Simulation summary

ordered Ba$_{0.5}$Ca$_{0.5}$As [P$\bar{6}$m2] | PET-OMat-S+D3(BJ) (machine-learned potential) | formation energy -1.05 eV/atom
magnesium lutetium boride MgLu$_2$B$_6$ [P6/mmm] | PET-MAD-S 1.6 (machine-learned potential) | shear modulus (Hill average) 133.2 GPa | Young's modulus (Hill average) 303.5 GPa | elastic constant C11 342.4 GPa | elastic constant C12 51.59 GPa | elastic constant C13 53.24 GPa | elastic constant C33 270.0 GPa